| formula | system | theory | remark | min. Pt-Pt bond distance [Å] | largest bond length d(Pt–Pt) [Å] | surface–adsorbate Pt–N bond length [Å] | surface–adsorbate Pt–Ti bond length [Å] |
|---|---|---|---|---|---|---|---|
| clean Pt(111) | surface Pt atom (bonded to 9 Pt, and to N and Ti of the adsorbate; 0.2 Å above the adsorbate-free surface's top heavy atom; one of 2 alike) beside the adsorbed product of the step Ti(NMe2)4 → Ti(NMe2)3* + NMe2*, θ = 0.94 nm⁻² | r²SCAN+rVV10 | the program warned about the relaxation's electronic state; the product may have lower forms | 2.73 | 2.98 | 2.16 | 2.69 |